DFT results

Compound; Case; Method; Remark; Ea,des of the gaseous product at 250 °C (Arrhenius) [eV]; log10 of the desorption rate constant of the gaseous product in s⁻¹ at 250 °C
amorphous SiO2 with 4.1×10¹⁴ OH/cm²; "reaction [CHO2]* + Ru(EtCp)2 → EtCp* + [CHO2]Ru(EtCp) (Ru(EtCp)2 = bis(ethylcyclopentadienyl)ruthenium) at a full inhibitor layer of HCOOH (bound by HCOOH + OH* → CHO2* + H2O; 4.1 per nm²), 1.45 nm² cell, gas at 10 Pa"; transition-state theory on optB88-vdW//r2SCAN+rVV10; "not checked against measurements; one patch of a glass that a learned potential made; the slab has a lower form; with estimated vibrations"; 1.19; 7.5